When a thin film exposing the (001) face of Pd-Ni-Al compound Pd$_6$NiAl$_2$ (~12 Å thick ({110} of the parent tetragonal lattice), outermost Al replaced by In) is calculated with GGA-PBEsol, the WF is 4.68 eV.
We ran r2SCAN+D3(BJ)-ATM on orthorhombic magnesium zinc oxide Mg$_2$ZnO$_3$ [No. 40] and found that its atomic volume is 14.3 Å³ per atom.
When cubic V-Mo-Cr compound V$_2$MoCr(110) surface [No. 225] (10.5 Å thick layer) is calculated with GGA-PBEsol, the WF is 4.75 eV.
When a neutral Ge vacancy (11-fold site) in rhombohedral manganese germanide Mn$_{12}$Ge$_5$ [No. 155] (supercell size: 34 atoms, chemical potential limit: Mn-rich) is calculated with GGA-PBEsol (remark: doubtful), the formation enthalpy is 2.19 eV.
When AuAg5Zn6 [Cmmm] is calculated with r²SCAN (remark: doubtful: the k-mesh, or the interpolation on it, may be too coarse), the cell length a is 4.297 Å, the cell length b is 12.90 Å and the lattice parameter c is 6.721 Å.
When the (110) surface of Hf3TaNi2 [Fmm2] (6.6 Å film) is calculated with HSE06 (remark: doubtful: it includes the strain energy of another functional's geometry), the γ$_{surf}$ is 2.26 J/m2.
We ran HSE06 on tetragonal calcium aluminum oxide Ca$_3$Al$_2$O$_6$(101) surface [No. 139] (3.6 Å thick layer) and found that its γ$_{surf}$ is 0.97 J/m2.
When a neutral H interstitial in Ba5InAl5 [P-6m2] (33-atom cell) is calculated with HISS, the density of states N(E) averaged over approximately E$_F$ ± 0.4 eV is 0.482 states/eV per atom.
When trigonal AlIn$_2$B$_3$P$_3$Sb$_3$ [No. 157] is calculated with GGA-PBEsol (remark: doubtful), the average ε$_∞$ is 11.87 and the mean long-wavelength refractive index is 3.446.
When tetragonal calcium iron iridium phosphide CaFeIrP$_2$(100) surface [No. 119] (7.8 Å thick layer) is calculated with GGA-PBEsol (remark: doubtful: the cells may differ in a second way, such as a distortion that only some of them made, so their differences needn't come from the stated change), the WF is 4.16 eV.
When Co incorporated on the Nb sublattice (12-fold site) in tetragonal niobium selenide Nb$_5$Se$_4$ [No. 87] (substitution level 1/15) is calculated with MACE-MPA-0 (machine-learned potential), the substitutional energy is 1.29 eV.
We ran GGA-PBEsol on monoclinic titanium niobium carbide Ti$_2$Nb$_2$C$_3$(001) surface [No. 12] (15.8 Å thick layer) and found that its density of states N(E) averaged over approximately E$_F$ ± 0.2 eV is 0.555 states/eV per atom.
When Ag substituting for Au in MgScPtAu [F-43m] (1 in 16) is calculated with r2SCAN+D3(BJ)-ATM, the substitutional energy is 0.86 eV.
We ran HSE03 on orthorhombic calcium palladium arsenide CaPdAs$_2$(001) surface [No. 63] (9.3 Å thick layer) and found that its density of states N(E) averaged over approximately E$_F$ ± 0.2 eV is 0.464 states/eV per atom.
We ran r²SCAN on tetragonal W-Cr compound WCr(001) surface [No. 129] (12.0 Å thick layer) and found that its mean NN distance is 2.537 Å, its slab thickness between the outermost nuclei is 10.10 Å and its minimum atomic pair distance r$_{min}$ is 2.506 Å.
We ran SevenNet-0+D3(BJ) (machine-learned potential) on monoclinic KGeF$_2$Cl [No. 11] and found that its Voigt–Reuss–Hill shear modulus is 6.95 GPa, its Hill-averaged Young's modulus is 17.96 GPa, its Poisson's ratio (Voigt–Reuss–Hill average) is 0.292, its longitudinal sound velocity v$_l$ (polycrystalline) is 2.884 km s⁻¹, its speed of sound (shear waves, polycrystal) is 1.564 km s⁻¹ and its Debye temperature from elastic constants is 186.4 K.
When neutral Si on the Nb site in tetragonal NbSi$_4$C$_5$ [No. 119] (50-site supercell) is calculated with SCAN+rVV10 (remark: doubtful: the cells may differ in a second way, such as a distortion that only some of them made, so their differences needn't come from the stated change), the density of states N(E) averaged over approximately E$_F$ ± 0.4 eV is 0.135 states/eV per atom.
We ran HSE06 on orthorhombic Mn-Co-Ga compound MnCo$_3$Ga$_2$(010) surface [No. 65] (11.9 Å thick layer) (remark: doubtful: the cells may be in different spin or electronic states, so their differences needn't come from the stated change) and found that its density of states N(E) averaged over approximately E$_F$ ± 0.2 eV is 0.237 states/eV per atom and its degree of spin polarisation around E$_F$ is 10.20 %.
When Hf incorporated on the Zr sublattice (10-fold site) in orthorhombic zirconium copper silicide Zr$_2$CuSi$_4$ [No. 63] (12.5% Hf-doped) is calculated with r2SCAN+SOC, the density of states N(E) averaged over approximately E$_F$ ± 0.4 eV is 0.248 states/eV per atom.
We ran GGA-PBEsol on In incorporated on the Hg sublattice (site 2 of 3) in rhombohedral ordered Cd$_{0.25}$Hg$_{0.75}$Te [No. 160] (substitution level 1/12) (remark: doubtful) and found that its substitutional energy is 0.04 eV.
When a neutral Mo-on-Cu antisite (next to 4 Cu, 4 Mo and 4 Pt) in Mo3Pt2Cu3 [P-4m2] (32-atom cell) is calculated with GGA-PBEsol, the density of states N(E) averaged over approximately E$_F$ ± 0.4 eV is 0.648 states/eV per atom.
When S incorporated on the Se sublattice (4-fold site) in monoclinic rubidium silver selenide RbAgSe$_3$ [No. 15] (substitution level 1/18) is calculated with r²SCAN, the cell length a is 6.559 Å, the cell length b is 12.27 Å, the lattice parameter c is 7.864 Å, the mean dopant–neighbour distance over the 2 closest atoms is 2.269 Å and the ΔV$_{atom}$/V$_{atom}$ is -0.372 %.
When a neutral Ti vacancy (site 3 of 5) in orthorhombic Ti-In-Sn compound Ti$_{12}$InSn$_3$ [No. 47] (32-site supercell) is calculated with r²SCAN, the mean radial displacement of the defect's first coordination shell (positive outward) is 0.000 Å and the maximum host-atom displacement is 0.125 Å.
We ran GGA-PBEsol on neutral Mg on the La site in tetragonal Mg-La-Sn compound MgLaSn$_6$ [No. 123] (32-atom simulation cell, with respect to the elemental phases) and found that its formation enthalpy is 2.63 eV.
When monoclinic CuAlSTe(010) surface [No. 9] (11.9 Å thick layer) is calculated with HSE03, the computed E$_{gap}$ is 1.93 eV.
We ran GGA-PBEsol on monoclinic scandium zirconium nitride Sc$_5$ZrN$_6$(010) surface [No. 12] (9.5 Å thick layer) and found that its WF is 2.50 eV.
When orthorhombic Ca$_2$CdSbBi [No. 36] is calculated with PET-OMat-S (machine-learned potential), the atomic volume is 31.0 Å³ per atom.
When tetragonal Zr-Co-Cu compound Zr$_2$Co$_2$Cu [No. 127] is calculated with PET-OMat-S (machine-learned potential), the Voigt–Reuss–Hill shear modulus is 30.56 GPa, the Hill-averaged Young's modulus is 85.41 GPa, the elastic constant C$_{11}$ is 166.3 GPa, the elastic constant C$_{12}$ is 111.0 GPa, the elastic constant C$_{13}$ is 134.1 GPa and the elastic constant C$_{33}$ is 162.0 GPa.
When orthorhombic Mg$_2$ZnSSe$_2$ [No. 36] is calculated with mBEEF, the computed largest gap near E$_F$ is 3.452 eV and the computed energy separation between the highest filled and lowest empty states is 3.452 eV.
When tetragonal Ni-In-Sn compound Ni$_9$In$_2$Sn [No. 123] is calculated with SOGGA, the density of states N(E) averaged over approximately E$_F$ ± 0.4 eV is 1.255 states/eV per atom and the maximum local spin moment is 0.000 μB.
We ran r²SCAN on the (001) surface of AgCu [P4/nmm] (14.0 Å film) and found that its γ$_{surf}$ is 1.02 J/m2.
We ran GGA-PBEsol on rhombohedral copper germanide Cu$_5$Ge [No. 155] and found that its density of states N(E) averaged over approximately E$_F$ ± 0.4 eV is 0.273 states/eV per atom.